First-principles data

r2SCAN+rVV10 gives the reaction Ga-O + HCl → Ga-Cl + H-O of one molecule with one Ga-O bond in InGaZnO₄ glass (product, representative 1.84 Å bond, attacked Ga with 4 O neighbours, leaving O with 2 Ga + 1 Zn neighbours at 115° and 122° to the bond) (remark: a learned potential made the glass; other bonds change too; the molecule falls apart with no barrier; the attacked bond doesn't fully break) a Bader charge of the attacked Ga of 1.92 e, a Bader charge of the leaving O of -1.31 e, a Bader charge of the molecule's Cl of -0.67 e and a Bader charge of the transferred H of 0.66 e.